Compound	Symmetry	System	measured	Method	Remark	Result
Heusler Co2MnGe(110) slab	-	-	-	RPBE	-	RPBE adsorption energy of H -0.74 eV
Zn2Fe3(SeO4)6	P-1	-	-	r2SCAN+U	-	density ρ 3.39 g cm⁻³; E_compound − E_competing phases 51 meV per atom
Mo9Se11	P63/m	(10-10) surface	-	r²SCAN	-	Ead (intact NH3, r2SCAN) -1.35 eV
Ga5O6N	C2/m	interstitial H (H_{i})	-	a hydrogen-like model (on r2SCAN+rVV10's band mass)	a hydrogen-like estimate	HSE06 donor ionisation energy of interstitial hydrogen (level below EC) 0.03 eV; HSE06 depth of the defect's deepest level from the nearer band edge 0.03 eV
BTe	P63/mmc	-	-	r2SCAN+rVV10	-	density ρ 5.51 g cm⁻³; E_compound − E_competing phases 163 meV per atom; atomisation energy per atom 4.21 eV/atom
cobalt boride (Co23B6)	Fm-3m	(110) facet	-	r²SCAN	-	E_surf 2.6 J/m²
EuBO3	P21/m	-	-	r²SCAN	-	B0 110 GPa
BaLa2Co2ThO8(001) slab	P4/mmm	-	-	r²SCAN	-	E_surf 0.9 J/m²
thallium magnesium zinc telluride (Tl2Mg7Zn15Te24)	P1	-	-	HSEsol	-	mean atomic volume 30 Å3/atom
intermetallic Hf3Os4Ga	Im-3m	-	-	r²SCAN	-	B0 239 GPa
potassium hafnium molybdenum oxide (K8HfMo6O24)	P21/c	-	-	HSE	-	computed bandgap 5.6 eV
hafnium molybdenum nitride (HfMoN)	P4/nmm	-	-	r²SCAN	-	density ρ 12.15 g cm⁻³; E_compound − E_competing phases 35 meV per atom; atomisation energy per atom 6.87 eV/atom; density of states at the Fermi level 0.35 per eV per atom
MgGeO3 ilmenite	-	-	MgGeO3 (phase not stated): formation enthalpy -1208.3 kJ/mol (298 K)	HSE06+D3	-	ΔEf -2.3 eV/atom
CoZn3	P63/mmc	(10-10) surface	-	r2SCAN+rVV10	-	E_surf 1.4 J/m²
hafnium titanium nitride (Hf2TiN3)	I4/mmm	-	-	r²SCAN	-	ΔEf -1.9 eV/atom
Cs4SnTe3Se	Pnma	-	-	HSE	-	computed bandgap 2.2 eV